Computed values

According to DFT-r2SCAN, C2Na2O4 (space group P2_1/c, #14) has an effective electron mass along c* of 2.1 m_e, a conduction-band effective mass along a of 2.8 m_e and a conduction-band effective mass along b of 6.6 m_e.
According to DFT-r2SCAN, Cs2O8PbZr3 (space group R3m, #160) has an effective mass of electrons in the (001) plane of 0.62 m_e and an electron effective mass along [001] of 1.1 m_e.
According to r²SCAN+rVV10, Tm2Te3 (space group Fddd) has a conduction-band effective mass along a of 0.30 m_e, an electron effective mass along [001] of 0.31 m_e and a conduction-band effective mass along b of 0.34 m_e.
At the DFT-r2SCAN level, EuO13Pb4Sb3 (space group Cm, #8) shows a conduction-band effective mass at 8° from the a axis of 42 m_e.
According to r²SCAN+rVV10, FrHgSe3Tm (space group Cmcm, #63) has an electron effective mass along [001] of 0.21 m_e, a conduction-band effective mass along a of 0.24 m_e and a conduction-band effective mass along b of 0.41 m_e.
According to DFT-r2SCAN, Ce3N11Si6 (space group P4bm, #100) has an effective mass of electrons in the (001) plane of 14 m_e.
According to r²SCAN+rVV10, AlPS4 (space group C2/m, #12) has a conduction-band effective mass along a of 0.44 m_e, a conduction-band effective mass along b of 0.53 m_e and an effective electron mass along c* of 2.9 m_e.
At the r²SCAN+rVV10 level, Cs2TcI5Cl (space group I4mm) shows an effective mass of electrons in the (001) plane of 3.3 m_e and an electron effective mass along [001] of 2.3 m_e.
At the r²SCAN+U level, CaMnTi(PO4)3 (space group Cc) shows an effective electron mass along a* of 0.78 m_e, an electron effective mass along [001] of 2.0 m_e and a conduction-band effective mass along b of 2.0 m_e.
According to r²SCAN+rVV10, TeO2 (space group C2/c) has an effective mass of conduction electrons along a direction inclined 27° to the reciprocal lattice vector a* of 0.36 m_e, a me* (27° from [001]) of 0.47 m_e and a conduction-band effective mass along b of 1.3 m_e.
According to DFT-r2SCAN, La2O7TaY (space group Cmcm, #63) has an electron effective mass along [001] of 0.97 m_e, a conduction-band effective mass along b of 4.9 m_e and a conduction-band effective mass along a of 8.2 m_e.
According to DFT-r2SCAN, NaO8S2Tl (space group C2/m, #12) has a conduction-band effective mass along b of 0.62 m_e, a conduction-band effective mass along a of 1.9 m_e and an electron effective mass along [001] of 5.1 m_e.
According to DFT-r2SCAN, AsLa2LiO6 (space group C2/m, #12) has a conduction-band effective mass along b of 0.76 m_e, an effective mass of conduction electrons along a direction inclined 7° to the reciprocal lattice vector a* of 0.77 m_e and a me* (7° from [001]) of 0.94 m_e.
According to DFT-r2SCAN, LiAcNH (space group P4/nmm) has an effective mass of electrons in the (001) plane of 0.31 m_e and an electron effective mass along [001] of 0.80 m_e.
At the r²SCAN+rVV10 level, Br2Cl4K2Re (space group C2/m, #12) shows a conduction-band effective mass along b of 1.6 m_e and an electron effective mass along [001] of 1.9 m_e.
According to DFT-r2SCAN, Li4N3Ta (space group Ibca, #73) has a conduction-band effective mass along a of 0.54 m_e, an electron effective mass along [001] of 1.4 m_e and a conduction-band effective mass along b of 7.2 m_e.
At the r²SCAN+rVV10 level, Rb4GaCl5 (space group I4) shows an effective mass of electrons in the (001) plane of 22 m_e and an electron effective mass along [001] of 0.30 m_e.
According to DFT-r2SCAN, FLaSe (space group P6_3/mmc, #194) has an effective mass of electrons in the (001) plane of 0.53 m_e and an electron effective mass along [001] of 0.40 m_e.
At the DFT-r2SCAN level, Al3Mg2MoS8 (space group R-3m, #166) shows an effective mass of electrons in the (001) plane of 0.74 m_e and an electron effective mass along [001] of 27 m_e.
At the r²SCAN+rVV10 level, BaGa4Te7 (space group Pmn21) shows a conduction-band effective mass along a of 0.15 m_e, an electron effective mass along [001] of 1.7 m_e and a conduction-band effective mass along b of 2.9 m_e.
At the r²SCAN+rVV10 level, C10H8N6 (space group P2_1, #4) shows a conduction-band effective mass along b of 1.5 m_e, an effective mass of conduction electrons along a direction inclined 5° to the reciprocal lattice vector a* of 2.5 m_e and a me* (5° from [001]) of 6.3 m_e.
According to r²SCAN+rVV10, Br2CaCuO2Sr (space group I4mm, #107) has an effective mass of electrons in the (001) plane of 0.79 m_e.
At the DFT-r2SCAN level, BiCuSCl2 (space group Cmcm) shows a conduction-band effective mass along a of 0.22 m_e, an electron effective mass along [001] of 0.47 m_e and a conduction-band effective mass along b of 5.7 m_e.
At the DFT-r2SCAN level, Bi4Pd4Zr3 (space group I-42m, #121) shows an effective mass of electrons in the (001) plane of 0.23 m_e and an electron effective mass along [001] of 0.94 m_e.